First-principles data

polar Pca2₁ phase of Hf₀.₅Zr₀.₅O₂ with 6.25 cat.% Y and Cl on 3.12% of anion sites, σ = 0, single SQS configuration, Hf₁₅Zr₁₅Y₂O₆₂Cl₂ / LDA / mean static permittivity (at fixed strain) 23.0 / static permittivity along the long axis a (at fixed strain) 20.4 / static permittivity along b (at fixed strain) 24.8 / static permittivity along the polar axis c (at fixed strain) 23.8
polar o-HfO₂ co-doped on the cation sublattice with Y (9.38%) and V (9.38%), σ = 0, single SQS configuration, Hf₂₆Y₃V₃O₆₄ / r2SCAN+rVV10 (remark: the cell is held, and may deform if free; linear only in small fields; functionals disagree widely) / mean static permittivity (at fixed strain) 46.5 / static permittivity along the long axis a (at fixed strain) 40.9 / static permittivity along b (at fixed strain) 42.5 / static permittivity along the polar axis c (at fixed strain) 56.2
polar Pca2₁ phase of Hf₀.₅Zr₀.₅O₂ with 12.5 cat.% Ta and N on 6.25% of anion sites, σ = 0, single SQS configuration, Hf₁₄Zr₁₄Ta₄O₆₀N₄ / HSE06 / mean static permittivity (at fixed strain) 24.2 / static permittivity along the long axis a (at fixed strain) 20.9 / static permittivity along b (at fixed strain) 25.5 / static permittivity along the polar axis c (at fixed strain) 26.3
polar orthorhombic (Pca21) Hf0.5Zr0.5O2 with Sc on 12.5% of the cation sites and Mo on 6.25% of the cation sites, stress-free, one quasi-random Hf13Zr13Sc4Mo2O64 cell / HSE06 / mean static permittivity (at fixed strain) 25.1 / static permittivity along the long axis a (at fixed strain) 19.7 / static permittivity along b (at fixed strain) 27.3 / static permittivity along the polar axis c (at fixed strain) 28.3